Q: What does GGA-PBEsol give for TiGe (space group Pnma)?
A: The formation energy is -0.7 eV per atom.

Task: estimate the r²SCAN result for orthorhombic MnSnN2 (space group No. 33).
Answer: volume 14 Å³ per atom

Q: What does r2SCAN+U give for orthorhombic CuZn2As2O6 (space group No. 55) (temperature: 300)?
A: The share of the heat-carrying phonons' scattering that is by four-phonon collisions at 300 K by the Boltzmann equation in r2SCAN+U is 27.9 % and the free path beyond which half of the heat is carried at 300 K by the Boltzmann equation in r2SCAN+U is 23.8 nm.

Task: estimate the HSE result for trigonal Y3AgCuAuTe6 (space group No. 143).
Answer: magnetic moment 0.0 μB per atom

Task: estimate the r²SCAN result for orthorhombic Be2AsN3 (space group No. 44) (temperature: 300).
Answer: lattice thermal conductivity along c at 300 K by the Boltzmann equation in r2SCAN 85.96 W/(m K)

Task: estimate the GGA-PBEsol result for cubic beryllium telluride (BeTe) (space group No. 216).
Answer: density 5.15 g/cm³ and energy above competing phases -351 meV/atom
In experiments on it, the density is 5.09 g/cm³ (zincblende, calculated (X-ray) density).

Q: What does r²SCAN give for the hexagonal Sc4SiB4S (21-30) surface (space group No. 187)?
A: The surface energy is 1.6 J/m².

Q: What does r2SCAN+rVV10 give for Ge2IrReS2 (space group Pm)?
A: The formation energy is -0.4 eV per atom.

Task: estimate the r²SCAN result for orthorhombic KV4O10F (space group No. 36).
Answer: calculated band gap 1.9 eV

Q: What does r2SCAN+U with independent particles and r2SCAN+U's gap, where absorption reaches 1 per μm give for TiTaV2O5N (space group P1) (remark: by direct transitions alone, 0.13 eV above the indirect gap)?
A: The photon energy at which absorption reaches 1 per μm is 1.19 eV.

Task: estimate the r²SCAN result for tetragonal Sr2RhVO6 (space group No. 87).
Answer: magnetic moment 0.0 μB per atom

Task: estimate the r²SCAN result for tetragonal GaBF4 (space group No. 121).
Answer: electronic permittivity by r2SCAN 2.29